## calcium lead titanium oxide CaPbTi2O6 (P4mm), -1.2% [110] uniaxial strain
PBEsol results
mean transverse strain: 0.702 %

## sodium strontium tin oxide Na2SrSnO4 (P-6m2), +0.8% [0001] uniaxial strain
PBE results
mean transverse strain: -0.136 %

## CuAu-ordered Ga0.5Al0.5N, -1% [001] uniaxial strain
PBEsol results
mean transverse strain: 0.356 %

## Co-Fe compound CoFe (P-6m2), -1% [0001] uniaxial strain
PBE results
remark: doubtful
mean transverse strain: 0.231 %

## In3PAs2 (P3m1), +2% [0001] uniaxial strain
PBE results
mean transverse strain: -0.419 %

## strontium hafnium manganese oxide Sr2HfMnO6 (P4/mmm), -3% [001] uniaxial strain
PBE results
remark: not the ground state
mean transverse strain: 0.642 %

## Cs3CuO (P63/mmc), +0.5% uniaxial strain along [1-100]
PBEsol results
remark: doubtful
mean transverse strain: -0.027 %

## Ni3PSn2Cl (R3m), +1% [11-20] uniaxial strain
PBE results
mean transverse strain: -0.281 %

## MnCoOS (Cm), +2% [010] uniaxial strain
PBE results
mean transverse strain: -0.491 %

## yttrium aluminum oxide YAlO3 (R-3c), -3.6% [0001] uniaxial strain
PBEsol results
mean transverse strain: 0.677 %

## CdZn2Se3 (P3m1), +1% uniaxial strain along [11-20]
r2SCAN results
mean transverse strain: -0.309 %

## AlB2-type VB2, -1.6% [1-100] uniaxial strain
PBE results
mean transverse strain: 0.297 %